Computed values

Within r2SCAN, S substituting for I in CsMgI3 (P63/mmc) (1 in 18) is found to have a net spin moment of the cell of 0.998 μB and a largest spin moment on one atom of 0.484 μB.

Within HISS, substitutional Br on the S site (4-fold site) in BaCo2S3 (Cmcm, No. 63) (1 out of 12) is found to have a net spin moment of the cell of 23 μB and a largest spin moment on one atom of 2.478 μB.

Within r2SCAN, substitutional Zr on the vanadium site in TiVCl6 (C2/m, No. 12) (1 out of 4) is found to have a net spin moment of the cell of 1 μB and a largest spin moment on one atom of 2.270 μB.

Within LDA, Cl substituting for F (site 2 of 3) in CrF5 (C2/c) (1 in 30) is found to have a net spin moment of the cell of 6 μB and a largest spin moment on one atom of 0.952 μB.

Within vdW-DF-cx, Co substituting for Ge in ZnGeO3 (Pnma) (1 in 8) is found to have a net spin moment of the cell of 1 μB and a largest spin moment on one atom of 0.658 μB.

Substitutional In on the W site in WMoSe3Te (P-3m1, No. 164) (In doping level: 16.7%) was studied in HSE06 (remark: doubtful: the moment doesn't fit the electron count, so bands are partly filled on this k-mesh), where its net spin moment of the cell equals 1.222 μB and its largest spin moment on one atom equals 0.242 μB.

A neutral Cl monovacancy (site 3 of 3) in C3Se2Cl4 (P2_1/m, No. 11) (cell size N_atoms = 36) was studied in r2SCAN+rVV10, where its net spin moment of the cell equals 1 μB and its largest spin moment on one atom equals 0.374 μB.

Within r2SCAN, substitutional Zn on the Ga site (site 2 of 2) in CaGa4O7 (C2/c, No. 15) (1 out of 8) is found to have a net spin moment of the cell of 1 μB and a largest spin moment on one atom of 0.270 μB.